{"formula": "Zr3O3N2", "sg": "Cm", "xc": "r2SCAN", "remark": "signs depend on the cell's orientation", "d11 [pC/N]": 0.4, "d12 [pC/N]": -0.5, "d13 [pC/N]": -0.6, "d15 [pC/N]": -0.3, "d24 [pC/N]": -1.4, "d26 [pC/N]": -2.1}
{"formula": "monoclinic FeGeS", "sg": "P2_1/c", "xc": "r2SCAN", "static dielectric constant κ": 33.8}
{"formula": "orthorhombic sodium titanium fluoride (NaTiF4)", "sg": "Pbcn", "xc": "r2SCAN+U", "per-axis rms displacement of Na atoms from equilibrium at 298 K [Å]": 0.133, "per-axis rms displacement of Ti atoms from equilibrium at 298 K [Å]": 0.087, "per-axis rms displacement of F atoms from equilibrium at 298 K [Å]": 0.124}
{"formula": "Sc8As4S3", "sg": "C2/m", "xc": "r2SCAN", "electron-phonon interaction constant λ_el-ph": 0.31, "partial λ of the lowest three phonon branches relative to λ_tot [%]": 8, "superconducting transition temperature [K]": 0.00, "T_c (anisotropic) [K]": 0.00, "renormalized Sommerfeld coefficient γ_0(1 + λ_ep) [mJ/(K² mol of formula units)]": 23, "N(E_F) for both spins [per eV per atom]": 0.49}
{"formula": "orthorhombic Al2SiO5", "sg": "Pnnm", "xc": "r2SCAN", "electron polaron coupling constant α": 1.93, "conduction-band polaron binding energy [meV]": 189, "electron effective mass including polaronic renormalisation [m0]": 0.68, "Fröhlich coupling constant α for holes": 5.62, "average longitudinal optical (LO) phonon energy [meV]": 95}
{"formula": "monoclinic strontium calcium tin oxide (SrCa3Sn4O12)", "sg": "Pm", "xc": "r2SCAN", "remark": "signs depend on the cell's orientation", "electro-optic tensor element r23 [pm/V]": -0.05, "electro-optic tensor element r13 [pm/V]": 0.05, "electro-optic tensor element r21 [pm/V]": 0.05, "electro-optic tensor element r33 [pm/V]": 0.03}
{"formula": "monoclinic barium indium fluoride (BaIn2F8)", "sg": "C2/m", "xc": "r2SCAN", "static dielectric constant κ": 9.1}
{"formula": "monoclinic potassium technetium iodide (K2TcI6)", "sg": "P2_1/c", "case": "at 300 K", "xc": "r2SCAN+rVV10", "κ_L along a [W/(m·K)]": 0.27, "phonon thermal conductivity along b [W/(m·K)]": 0.31, "lattice thermal conductivity κ_l in the c direction [W/(m·K)]": 0.32}
{"formula": "wolframite-type ScTaO4", "sg": "P2/c", "case": "at 600 K", "xc": "r2SCAN", "third-order force as a percentage of the second-order force for classical thermal displacements": 20, "percent of heat-carrying phonon scattering due to four-phonon processes": 7, "coherence contribution to lattice thermal conductivity in percent": 14}
{"formula": "rhombohedral potassium dysprosium sulfide (KDyS2)", "sg": "R-3m", "xc": "HSE06", "high-frequency relative permittivity": 4.37, "refractive index n": 2.09, "birefringence Δn": 0.234, "reflectance R (hν < E_g)": 0.125, "electronic contribution to the polarizability [Å³ per formula unit]": 12.8}
{"formula": "orthorhombic In3AsSe3", "sg": "Pmn2_1", "xc": "r2SCAN+rVV10 and r2SCAN", "remark": "signs depend on the cell's orientation", "piezo constant e15 [C/m2]": 0.09, "piezo constant e24 [C/m2]": 0.29, "piezo constant e31 [C/m2]": -0.05, "piezo constant e32 [C/m2]": 0.14, "piezo constant e33 [C/m2]": 0.03}
{"formula": "orthorhombic zirconium tin telluride (ZrSnTe4)", "sg": "Cmc2_1", "case": "conduction electrons", "xc": "HSE06 + spin-orbit coupling", "S (600 K, doping 1e+18 cm⁻³) [μV/K]": -455, "S (600 K, doping 1e+19 cm⁻³) [μV/K]": -378, "S (600 K, doping 1e+20 cm⁻³) [μV/K]": -196, "S (600 K, doping 1e+21 cm⁻³) [μV/K]": -58}
{"formula": "rhombohedral K2Sn(NH2)6", "sg": "R-3", "xc": "r2SCAN", "high-frequency relative permittivity": 2.60, "ionic dielectric constant": 2.28, "refractive index n": 1.61, "birefringence Δn": 0.030, "reflectance R (hν < E_g)": 0.055, "electronic contribution to the polarizability [Å³ per formula unit]": 19.1}
{"formula": "tetragonal CaFeAsF", "xc": "r2SCAN and PBEsol+U", "high-frequency relative permittivity": 14.8, "ionic dielectric constant": 7.38, "refractive index n": 3.84, "birefringence Δn": 2.112, "reflectance R (hν < E_g)": 0.345, "electronic contribution to the polarizability [Å³ per formula unit]": 12.9}
{"formula": "elpasolite Rb2KInF6", "case": "conduction electrons", "xc": "HSE06 + spin-orbit coupling", "S (600 K, doping 1e+18 cm⁻³) [μV/K]": -504, "S (600 K, doping 1e+19 cm⁻³) [μV/K]": -308, "S (600 K, doping 1e+20 cm⁻³) [μV/K]": -132}
{"formula": "tetragonal copper beryllium gallium telluride (CuBe2GaTe4)", "sg": "I-42m", "xc": "r2SCAN", "fixed-lattice el-ph contribution to dE_g/dT at 300 K [meV/K]": -0.23, "explicit (electron-phonon) part of the zero-point shift of E_g [meV]": -45, "electron-phonon renormalization of the band gap at 300 K (fixed lattice) [meV]": -94}
{"formula": "triclinic Ti3O5(SeO3)", "sg": "P1", "case": "conduction electrons", "xc": "r2SCAN + spin-orbit coupling", "S (600 K, doping 1e+18 cm⁻³) [μV/K]": -709, "S (600 K, doping 1e+19 cm⁻³) [μV/K]": -511, "S (600 K, doping 1e+20 cm⁻³) [μV/K]": -316, "S (600 K, doping 1e+21 cm⁻³) [μV/K]": -141}
{"formula": "hexagonal intermetallic Zr3Ti2Ga3", "sg": "P6_3/mcm", "xc": "r2SCAN", "frequency-pressure slope of the highest phonon mode [cm-1/GPa]": 4.5, "Gruneisen parameter of the highest phonon mode": 1.99, "minimum mode Grüneisen parameter for frequencies at or above 50 cm-1": -0.9, "K_0 [GPa]": 117}
{"formula": "rhombohedral magnesium manganese titanium oxide (MgMnTi2O6)", "sg": "R3", "xc": "r2SCAN+U", "per-axis rms displacement of Mg atoms from equilibrium at 298 K [Å]": 0.073, "per-axis rms displacement of Mn atoms from equilibrium at 298 K [Å]": 0.074, "per-axis rms displacement of Ti atoms from equilibrium at 298 K [Å]": 0.062, "per-axis rms displacement of O atoms from equilibrium at 298 K [Å]": 0.073}
{"formula": "In5As3Se3", "sg": "Pmm2", "case": "holes", "xc": "HSE06 + spin-orbit coupling", "S (300 K, doping 1e+18 cm⁻³) [μV/K]": 527, "S (300 K, doping 1e+19 cm⁻³) [μV/K]": 331, "S (300 K, doping 1e+20 cm⁻³) [μV/K]": 146, "S (300 K, doping 1e+21 cm⁻³) [μV/K]": 40}
{"formula": "trigonal barium magnesium antimonide (BaMg2Sb2)", "sg": "P-3m1", "xc": "r2SCAN + spin-orbit coupling", "remark": "The undoped crystal's own electrons and holes change the coefficient by 10 μV/K or more up to 10¹⁸ per cm³ at 900 K, and the second set's often at heavier doping and lower temperature too. Those values hang on the gap, and on giving electrons and holes the same relaxation time. r2SCAN usually makes a gap too narrow. HSE06 gives these bands a gap of 1.14 eV", "intrinsic σ/τ along the a axis at 600 K [×10¹⁸ per Ω m s]": 0.00065, "intrinsic σ/τ along the a axis at 900 K [×10¹⁸ per Ω m s]": 0.030, "σ_c/τ (undoped, 600 K) [×10¹⁸ per Ω m s]": 0.00026, "σ_c/τ (undoped, 900 K) [×10¹⁸ per Ω m s]": 0.012}
{"formula": "tetragonal barium tin oxide (Ba3SnO5)", "sg": "I4/mcm", "case": "p-type conduction", "xc": "r2SCAN + spin-orbit coupling", "S (300 K, doping 1e+18 cm⁻³) [μV/K]": 739, "S (300 K, doping 1e+19 cm⁻³) [μV/K]": 541, "S (300 K, doping 1e+20 cm⁻³) [μV/K]": 345, "S (300 K, doping 1e+21 cm⁻³) [μV/K]": 158}
{"formula": "tetragonal strontium calcium molybdenum oxide (SrCaMo2O8)", "sg": "I-4m2", "xc": "r2SCAN", "averaged Sr self-IFC [N/m]": 137, "averaged Ca self-IFC [N/m]": 83, "averaged Mo self-IFC [N/m]": 990, "averaged O self-IFC [N/m]": 255}
{"formula": "CdI2-type SnSe2", "case": "at 600 K", "xc": "r2SCAN+rVV10", "κ_L along a [W/(m·K)]": 4.7, "phonon thermal conductivity along b [W/(m·K)]": 4.7, "lattice thermal conductivity κ_l in the c direction [W/(m·K)]": 0.76}